Formula, Space group, Case, Method, Remark, Energy of formation [eV]
Sc4GaN5, R-3m, "neutral Ga vacancy, 40-atom cell, from the pure elements", LDA, doubtful: it includes the strain energy of another functional's geometry, 6.15
hexagonal molybdenum mononitride, P63/mmc, "neutral v_N, 32-atom cell, Mo-rich", PBEsol, -, 0.43
Ti2CoNiSi8, Cmmm, "neutral Ni-on-Si antisite (next to 2 Co, 4 Si and 2 Ti), 24-atom cell, from the pure elements", SevenNet-l3i5 (machine-learned potential), doubtful: it relaxed to a cell whose proportions differ from the given one's by over 8%, 0.71
monoclinic yttrium niobate, P2/c, "neutral Y_Nb, 24-atom cell, from the pure elements", SevenNet-0 (machine-learned potential), -, 3.01
orthorhombic zinc metasilicate, Imm2, "neutral Zn_Si (site 2 of 2), 30-atom cell, from the pure elements", AM05, doubtful: it includes the strain energy of another functional's geometry, 7.09
ZnGaPS, R3m, "neutral Ga vacancy, 28-atom cell, from the pure elements", PBEsol+D3(BJ), doubtful: it includes the strain energy of another functional's geometry, 4.96
Ti2NbAl9, P-1, "neutral Al vacancy (site 4 of 4), 24-atom cell, from the pure elements", revTPSS, doubtful: it includes the strain energy of another functional's geometry, 2.71
trigonal Cd4Hg2S3Se3, P3m1, "neutral Hg_Cd (site 2 of 4), 36-atom cell, from the pure elements", r2SCAN, -, 1.10